Calculated properties

HSE06 gives GaAl$_5$P$_5$As [P3m1] (-3.6% (0001) biaxial strain, out-of-plane dimension fixed) an electron effective mass of 0.31 electron masses.
LDA predicts that NbS [Fm$\bar{3}$m] has a formation energy of -0.8 eV per atom.
PBEsol+SOC gives URuGa$_5$ [P4/mmm] (remark: not the ground state; doubtful) a magnetic moment of 0.1 μB per atom.
PET-MAD-S 1.6 (machine-learned potential) gives Mn2FeCo [Amm2] (-0.5% biaxial strain in the (001) plane) a volume of 10 Å³ per atom.
r2SCAN predicts that Au$_3$Cu$_2$ [R$\bar{3}$m] has a volume of 15 Å³ per atom.
r2SCAN predicts that ScPd$_2$Ga$_4$ [R$\bar{3}$m] (under uniaxial strain of -2% in the [11$\bar{2}$0] direction) has a density of states within about 0.2 eV of the Fermi level of 0.331 states/eV per atom, an energy relative to the unstrained cell of 2.348 meV/atom and a uniaxial stress, positive in tension of -2.233 GPa.
HSE06 gives Ga$_4$SnSb$_2$Te [Fmm2] (+2.4% equibiaxial strain in (001)) an energy relative to the unstrained cell of 10.09 meV/atom and a mean in-plane stress, positive in tension of 1.927 GPa.
PBEsol predicts that CoNiInSb [Pmn2$_1$] has a calculated band gap of 0.0 eV.
HLE17 predicts that tetragonal rutile SnO$_2$ has a calculated smallest direct gap of 1.484 eV. Experimentally, it has a band gap of 3.5 eV (rutile).
r2SCAN gives Ba$_2$IrS$_6$ [Fm$\bar{3}$m] a density of 5.374 g/cm³, a mean distance to the nearest neighbour of 2.573 Å, a lattice constant a of 9.340 Å and a mean distance from the S site to its first shell of neighbours of 2.365 Å.
PBEsol gives SrLi$_2$SiTe$_4$ [I222] a bulk modulus of 29 GPa.
SevenNet-l3i5 (machine-learned potential) predicts that Mg$_3$Hg$_2$Se$_5$ [R3m] has a volume of 29 Å³ per atom.